gallium zinc oxide (amorphous, 1 Ga per 5 Zn), Zn atom (bonded to 4 O; 2.95 Å from the defect) at interstitial H (charge +1; as a hydroxyl; nearest metals Zn at 2.5 Å, Zn at 2.5 Å, Zn at 2.6 Å, Zn at 2.8 Å and Zn at 2.9 Å) / HSE06 on r2SCAN geometries (remark: such values missed their lab check; a learned potential made the glass; includes a lasting rearrangement of the glass) / quadrupole coupling C_Q of ⁶⁷Zn: 33.1 MHz
indium zinc oxide (amorphous, 1 In per 5 Zn), Zn atom (bonded to 4 O at 1.96 to 2.07 Å), quenched sample no. 3, free of defects / LAK on r2SCAN geometries (remark: such values missed their lab check; a learned potential made the glass) / quadrupole coupling C_Q of ⁶⁷Zn: 27.6 MHz